Calculated properties

rev-vdW-DF2//r²SCAN+rVV10 gives the reaction HfCl3* → HfCl2* + Cl* (further dissociation; following HfCl4 → HfCl3* + Cl*; the grafted Hf is bonded to three N of the surface) on β-Si3N4(0001), bare (1.50 nm² simulation cell) (remark: not checked against measurements) a ΔE‡ of 0.71 eV and an energy barrier of the reverse step of 0.22 eV.
rev-vdW-DF2//r²SCAN+rVV10 predicts that the reaction SnCl2(g) + H* → SnHCl2* (insertion in a surface bond) at a surface Si atom on H-terminated Si(110) (computational cell spanning 1.25 nm^2) (remark: not checked against measurements) has a reaction barrier with respect to the adsorbed initial state of 1.68 eV, a relative energy of the TS (separated reactants = 0) of 1.11 eV, an Ea (reverse) of 1.37 eV and an overall kinetic barrier (largest E_later − E_earlier over all pairs of states) of 1.68 eV.
ωB97M-V//r²SCAN+rVV10 predicts that the etch step SF4(g) → F (on 2 Sr) + F (on 3 Sr and 1 Ti) + SF2 (on 2 O and 2 Sr) (SF4 breaking its S-F bond) on clean tetragonal SrTiO3(001) with SrO as the outermost layer (in-plane supercell area: 1.21 nm2) (remark: not checked against measurements; the path starts from an adduct; the saddle covers only a later part of the step) has a ΔE‡ relative to the initial state of 0.04 eV and a transition-state energy vs. reactants at infinite separation of -2.63 eV.
HSE06-D3(BJ)//r²SCAN+rVV10 predicts that the etch step (*O)Si(CH3)3 + HF(g) + HF(g) → *OH + HF(g) + SiF(CH3)3(g) (HF breaking the last Si-O back bond, with a second HF as the proton's relay) on α-cristobalite SiO2(101) with 2.4 OSiMe3 and 2.4 OH per nm² (1.63 nm² cell) (remark: r2SCAN+rVV10 missed its lab check on barriers; a higher saddle may lie on the way) has an energy barrier from the adsorbed state of 1.58 eV, a transition-state energy vs. reactants at infinite separation of 0.36 eV and a reverse activation energy from the adsorbed products of 1.49 eV.
r²SCAN+rVV10 gives the reaction O-H* + MoOCl4 → O-MoOCl3* + HCl on OH-terminated amorphous Al2O3 (7.2 OH nm⁻²) (1.11 nm² periodic slab model) (remark: this method missed its lab check on barriers; includes a surface proton's move; one patch of a glass that a learned potential made; other bonds change too; the slab has a lower form) a reaction barrier from the adsorbed state of 0.35 eV.
r²SCAN+rVV10 gives the etch step Cl2(g) → Cl (held as an anion, near the surface but with no covalent bond to it) + Cl (on 1 Se) (Cl2 breaking its Cl-Cl bond) on monolayer MoSe2 (in-plane supercell area: 1.51 nm2) (remark: not checked against measurements) an energy barrier from the adsorbed state of 1.06 eV, a transition-state energy vs. reactants at infinite separation of 0.77 eV and an Eb,rev of 0.24 eV.
r²SCAN+rVV10 gives the etch step (*Ge)2(*GeH)SiH + Cl2(g) → (*Ge)2SiHCl + *GeHCl (Cl2 breaking the Si-Ge dimer bond) on Si0.5Ge0.5(100)-(2×1), with one H on each dimer atom (at a site where one Si atom starts bonded to H at 1.49, Ge at 2.38, Ge at 2.39, Ge at 2.44 Å, 1.22 nm² cell) (remark: this method missed its lab check on barriers; a lower path may exist; one random arrangement of the alloy) an energy barrier from the adsorbed state of 0.29 eV, a transition-state energy vs. reactants at infinite separation of 0.05 eV, an Eb,rev of 3.25 eV and an overall barrier height, max(Ej − Ei) for state j after state i of 0.29 eV.
r²SCAN+rVV10 predicts that the reaction BH3(g) → BH2* + H* (dissociative adsorption) at two neighbouring atoms of a step's edge (bare Si and bare Si) on 4H-SiC(000-1) with single-bilayer steps and hydrogen passivation everywhere but the reaction site (2.62 nm² simulation cell) (remark: this method missed its lab check on barriers; a spin crossing wasn't calculated; no saddle was found) has a ΔE‡ (from the start of the path) of 0.00 eV.
PBE0-D3(BJ) on r²SCAN+rVV10 geometries predicts that the reaction Si-O + NH3 → Si-NH2 + H-O of one molecule with one Si-O bond in glassy Al2SiO5 (attack at Si 4-fold coordinated by O, leaving O linked to 1 Si and 1 Al with a 156° bond angle, one 1.6 Å bond chosen for low product energy) (remark: barely checked against measurements; a learned potential made the glass; other bonds change too; probably about 0.2 eV too low, to judge by coupled cluster on molecules; the search is unsure in glasses with a metal; the highest of 3 saddles; includes the molecule's move from another atom, where it may react more easily; a higher saddle may lie on the way) has an activation energy relative to the molecule's lowest-energy state next to the bond of 2.23 eV.
optB88-vdW//r²SCAN+rVV10 gives the reaction Ta(NMe2)5 → Ta(NMe2)4* + NMe2* (Ta(NMe2)5 = pentakis(dimethylamido)tantalum) at a full inhibitor layer of bis(dimethylamino)dimethylsilane (bound by SiMe2(NMe2)2 → SiC4H12N* + C2H6N*; 1.3 per nm²), less one molecule per cell, on W(110) (clean surface) (1.48 nm² periodic slab model) (remark: not checked against measurements; its electronic state is in doubt) a reaction barrier from the adsorbed state of 1.29 eV.
RPBE//r²SCAN+rVV10 gives the reaction O-H* + SiH(NMe2)3 → O-SiH(NMe2)2* + HNMe2 (first ligand exchange) on hydroxylated ZrO2 (monoclinic) (-111), 4.5 bridging OH/nm^2 (1.33 nm² simulation cell) (remark: r2SCAN+rVV10 missed its lab check on barriers; a more strongly bound state lies off this path) an energy barrier measured from the adsorbed state of 1.00 eV.
r²SCAN+rVV10 predicts that the reaction C3H9OSi* + H2O → C3H10OSi + OH* at a full inhibitor layer of (dimethylamino)trimethylsilane (bound by SiMe3(NMe2) + H* → SiC3H9* + C2H7N; 2.5 per nm²) on OH-terminated amorphous HfO2 (6.7 OH nm⁻²) (1.19 nm² periodic slab model) (remark: this method missed its lab check on layers' densities and losses; one patch of a glass that a learned potential made) has a reaction barrier from the adsorbed state of 1.08 eV, an ETS − E(separated reactants) of 0.07 eV, an energy change of reaction from isolated reactants to adsorbed products of -0.19 eV, an energy of the separated products relative to the separated reactants of 0.47 eV and a desorption energy E_des of the gas-phase product of 0.66 eV.